Calculated properties

[r2SCAN+rVV10] a-HfO2 slab with 6.7 surface OH per nm², tetrakis(ethylmethylamido)hafnium adsorbed on a full inhibitor layer of acetylacetone (enol) (bound by Hacac + OH* → C5H7O2* + H2O; 3.3 per nm²), less one molecule per cell,, 1.19 nm² supercell (remark: not checked against measurements; crowded by its periodic images; one patch of a glass that a learned potential made): ΔE_ads for the molecularly adsorbed state (negative = stable) = -0.97 eV
[HSE06 on r2SCAN geometries] amorphous Ga-Zn-O with Ga:Zn = 5:1, O atom (bonded to 3 Ga; 3.44 Å from the defect) at interstitial H (charge -1; as a hydroxyl; nearest metals Ga at 2.4 Å, Ga at 2.6 Å, Ga at 2.6 Å, Ga at 2.8 Å and Zn at 2.8 Å) (remark: such values missed their lab check; a learned potential made the glass; it may ionize in a larger cell; metals trap two of the electrons, and in HSE06 such forms are almost never as stable as charge +1; includes a lasting rearrangement of the glass): C_Q (e²qQ/h) of ¹⁷O = 6.05 MHz
[DFT-HSE06] tetragonal (P42/nmc) Hf0.5Zr0.5O2 with Si on 6.25% of the cation sites and uncompensated vacancies on 3.12% of the O sites, stress-free, one quasi-random Hf15Zr15Si2O62 cell (remark: not checked against measurements; the tetragonal cell is distorted, and is tetragonal only on average): pseudocubic lattice parameter, shortest axis = 5.057 Å, middle pseudocubic lattice parameter = 5.066 Å, maximum pseudocubic lattice parameter = 5.193 Å
[DFT-r2SCAN] O-site F in amorphous In-Ga mixed oxide ([In]:[Ga] = 2:1), oxygen position formerly bound to gallium (1.85 Å) and indium (2.07, 2.11 Å), electron chemical potential at the CBM, atomic references ½F2 and ½O2 (remark: a learned potential made the glass; not checked against measurements; one site in one model; may include the glass's own relaxation; in a larger cell the conduction band may take its electrons): E^f (q = -1) = 1.70 eV
[scalar-relativistic r2SCAN] neutral H atom interacting with a neutral Ne atom in vacuum, classical trajectories on the repulsive branch of the lowest potential curve found, H impinging on stationary Ne, laboratory impact energy (remark: not checked against measurements): S_n(E = 105 eV) = 3.86 eV Å², S_n(E = 315 eV) = 4.84 eV Å², S_n(E = 1050 eV) = 4.52 eV Å²
[DD-PBE0 on HSE06 geometries] beta-Si3N4 [P63/m], C on Si's site next to P on Si's site, charge 0, spin 1/2, about C1 symmetry, nucleus: Si with 4 N at 1.73 to 1.77 Å, 3.0 Å from the atom with the most spin (remark: the isotropic part lacks core polarization): Si-29 contact hyperfine constant = -73.0 MHz, anisotropic ²⁹Si hyperfine constant b (A∥ = a + 2b) = -4.02 MHz
[scalar-relativistic MP2] an isolated pair of neutral B and La atoms, lowest electronic state found, classical scattering by the repulsive part of the potential, by centre-of-mass energy (remark: not checked against measurements; less sure, as one determinant describes the pair poorly): diffusion cross-section Q⁽¹⁾ at E = 1000 eV = 0.728 Å², diffusion cross-section Q⁽¹⁾ at E = 3000 eV = 0.309 Å²
[transition-state theory on r2SCAN+rVV10] a-Al2O3 slab with 7.2 surface OH per nm², reaction [C5H7O2]* + MoOF4 → F* + [C5H7O2]MoOF3* at a full inhibitor layer of acetylacetone (enol) (bound by Hacac + OH* → C5H7O2* + H2O; 3.6 per nm²), less one molecule per cell,, 1.11 nm² surface unit cell, gas-phase pressure of 10 Pa (remark: not checked against measurements; one patch of a glass that a learned potential made; the slab has a lower form; with estimated vibrations): log10 A (s⁻¹), reaction from the adsorbed state, 400 °C = 13.2, log k (base 10, k in s⁻¹) for the surface reaction from the adsorbed state at 400 °C = 0.3
[(RPA+rSE)@PBEsol//r2SCAN+rVV10] initially clean a-InGaZnO4 after O → 2 F exchange at 0.9 O sites per nm², reaction O(surface) + 2 HF(g) → 2 F(surface) + H2O(g), 1.16 nm² surface cell (remark: not checked against measurements; one patch of a glass that a learned potential made): mean differential reaction energy over the range from zero to this coverage = -2.13 eV
[HSE06 on r2SCAN geometries] amorphous In-Zn-O with In:Zn = 1:1, In atom (bonded to 6 O at 2.07 to 2.39 Å), quenched sample no. 4, free of defects (remark: such values missed their lab check, which had only other elements; a learned potential made the glass): ¹¹⁵In quadrupolar coupling constant C_Q = -271 MHz
[r2SCAN with HSE06 band edges] rhombohedral AlLaO3, Pt_i defect (remark: a lower state may be missing; a further charge may be stable): lowest stable defect charge state = 0.00 e
[DFT-r2SCAN] interstitial O2 molecule in amorphous In-Ga-Zn oxide (In:Ga:Zn = 5:1:3), at a site beside a void where it rests at charge -1 as a superoxide ion, with O bonded to In at 2.46 Å, and O bonded to Zn at 2.09 Å, Zn at 2.16 Å (remark: a learned potential made the glass; not checked against measurements, and a related check on crystals missed; one site in one model): charge-state transition level (−/2−) under the CBM = 0.08 eV
[r2SCAN on r2SCAN+rVV10 geometries] a free-standing (-111) film of 6 cation layers cut from monoclinic (P21/c) Hf0.5Zr0.5O2, Hf and Zr in alternate planes, bare, doped with 1 Ge for Hf per 44 Å² cell, dopants in the outermost cation layer (remark: the same calculation in r2SCAN+rVV10 missed its lab check): segregation energy from the film's middle (negative if favorable) = -0.603 eV per Ge
[DFT-HSE06] Au_S in free-standing monolayer 2H-MoS2 (remark: such sites, shapes and spins missed their lab check): total magnetic moment (spin only) in charge state +1 = 0.0 Bohr magnetons, nearest-neighbor Au–Mo distance in charge state +1 = 2.74 Å, q_Bader(Au), charge state +1 = -0.13 e, total magnetic moment (spin only) in charge state 0 = 1 Bohr magnetons, nearest-neighbor Au–Mo distance in charge state 0 = 2.73 Å, q_Bader(Au), charge state 0 = -0.17 e
[ωB97X-D3(BJ)] gaseous Ir(hfac)(CO)⁻, doublet, anion of: carbonyl(hexafluoroacetylacetonato)iridium: shortest centre–ligand Ir–O bond distance = 2.127 Å, maximum Ir–O distance (central atom to ligand) = 2.411 Å, Ir–C distance (center to ligand) = 1.784 Å, smallest C–Ir–O bond angle = 107 °, largest ∠C–Ir–O = 172 °, O–Ir–O angle = 81 °
[PBE0-D3(BJ)//ωB97X-D3(BJ)] gaseous IrCp(PH3), name: (cyclopentadienyl)(phosphine)iridium (remark: not checked against measurements): VIE = 6.39 eV, AIE = 6.16 eV, E(neutral) − E(anion) with both at the neutral equilibrium geometry = 0.55 eV, electron affinity E(optimized neutral) − E(optimized anion) = 0.86 eV, vertical detachment energy of the anion = 1.05 eV
[LAK ΔSCF on r2SCAN geometries] amorphous Ga-Zn-O with Ga:Zn = 2:1, nearest metal to an H on metal at interstitial H (charge -1) (remark: not checked against measurements; a learned potential made the glass; without the cell's charged background, about 0.2 eV higher per unit of positive charge; most sites include a lasting rearrangement of the glass; most sites probably have a lower form): average Ga 2p binding energy shift for 4 sites occupied by Ga, with respect to the Ga average in the defect-free film = -0.06 eV, Ga 2p BE shift vs. the defect-free film's Ga mean (lowest of 4 Ga sites) = -0.44 eV, Ga 2p core-level binding energy shift relative to the Ga average in the defect-free film (maximum over 4 sites where the atom is Ga) = 0.22 eV
[DFT-r2SCAN] uncovered Pt(111) substrate, one impact of a neutral 6.8 eV Xe atom, angle to normal: 45°, impact parameters: 0.44 Å and 1.89 Å (two top-layer Pt atoms), slab temperature: 0 K, time: at max. force on projectile (remark: not checked against measurements; one trajectory, not a mean): potential energy relative to the slab at rest and the projectile at infinity = 2.86 eV
[RPBE//rev-vdW-DF2] atomic I adsorbed on Cu(111) (remark: the same calculation in rev-vdW-DF2 missed its lab check on binding energies): harmonic Gibbs free energy of adsorption at 10 Pa and 200 °C = -1.25 eV, harmonic Gibbs free energy of adsorption at 10 Pa and 300 °C = -1.05 eV, harmonic Gibbs free energy of adsorption at 10 Pa and 400 °C = -0.84 eV
[ωB97M-V/SMD//B3LYP-D4 with no outer waters] aqueous conversion of [FeF(OH)(H2O)4] (octahedral, quintet) to [FeF(OH)(H2O)3] (square pyramidal, quintet), H₂O(l) used to balance the equation (remark: not checked against measurements): standard-state Gibbs free energy change (25 °C) = -2.0 kJ mol⁻¹
[DFT-r2SCAN] orthorhombic Al2Ti [Cmmm], V_Al defect, in the setting with a < b (remark: not checked against measurements): migration volume ΔV_m (∥ a) = 2.2 Å³, ν_0 (Vineyard), a-axis hop = 6.9 THz, imaginary mode frequency at the transition state (absolute value), hop along a = 4.7 THz
[r2SCAN+rVV10] single Rh adatom on diamond(111), with one H on each top C atom (remark: it has partly or wholly broken a bond of the surface): d(ad–H), shortest, most stable site = 1.55 Å, height h at the preferred adsorption site, above the top atom of the clean surface = 0.85 Å, QTAIM (Bader) charge at the minimum-energy site = 0.23 e, adatom local spin magnetic moment, magnitude, by Hirshfeld analysis at the energetically most favorable site = 0.90 Bohr magnetons
[rev-vdW-DF2] the reaction Al(CH3CH(CH2)CH3)* → Al* + CH3CH(CH2)CH3* on Al-terminated γ-TiAl(110) (remark: this method puts whole depositions too far uphill): reaction energy E_rxn, non-interacting separate adsorbates = 1.09 eV
[r2SCAN+rVV10//rev-vdW-DF2] CH2CCHCCH/PtSi(011), Si-terminated, axes b < a < c (remark: the same calculation in rev-vdW-DF2 missed its lab check): adsorption energy E_ads (negative = bound) = -3.79 eV, E_form using CH4 gas and H2 gas as references = 6.54 eV